Calculated properties

Hf2Zr2O (space group P4/mmm, No. 123) by SevenNet-0 (machine-learned potential) => lowest optical phonon at the zone centre (negative if imaginary) -40.69 cm⁻¹
LiTaO2 (space group P63/mmc) by DFT (LDA) => lowest optical phonon at the zone centre (negative if imaginary) 55.53 cm⁻¹
Ni2Cu7 (space group P-31m, No. 162) by SevenNet-l3i5 (machine-learned potential) => lowest optical phonon at the zone centre (negative if imaginary) 91.80 cm⁻¹
CaCu2Sn2 (space group C2/m, No. 12) by DFT-PBEsol => lowest optical phonon at the zone centre (negative if imaginary) 98.04 cm⁻¹
Li3Au8 (space group C2/m, No. 12) by SevenNet-0 (machine-learned potential) => lowest optical phonon at the zone centre (negative if imaginary) 31.21 cm⁻¹
GaGdO3 (space group Cmcm, No. 63) by SevenNet-0 (machine-learned potential) => lowest optical phonon at the zone centre (negative if imaginary) 73.82 cm⁻¹
C12H4I4O2S4 (space group P-1, No. 2), at 2 gigapascals by r²SCAN+rVV10 => lowest optical phonon at the zone centre (negative if imaginary) 45.84 cm⁻¹
Cu2NiSn (space group P4/mmm, No. 123), uniaxial [110] strain of -3% by DFT-HSE06 => lowest optical phonon at the zone centre (negative if imaginary) 116.1 cm⁻¹
LuSb2O4Cl (space group P4/mmm, No. 123) by DFT-PBEsol => lowest optical phonon at the zone centre (negative if imaginary) 75.10 cm⁻¹
Sr3Mg2Cu2As4 (space group P-3m1, No. 164) by PET-OMat-S+D3(BJ) (machine-learned potential) => lowest optical phonon at the zone centre (negative if imaginary) 56.74 cm⁻¹
LiNbRuSi (space group F-43m, No. 216) by SG4 => lowest optical phonon at the zone centre (negative if imaginary) 240.0 cm⁻¹, mean electronic relative permittivity 24.52, long-wavelength refractive index (mean over directions) 4.952, birefringence (extraordinary less ordinary index) 0.000
USn (space group R-3m, No. 166), uniaxial [0001] strain of +2.4% by SOGGA => lowest optical phonon at the zone centre (negative if imaginary) 59.23 cm⁻¹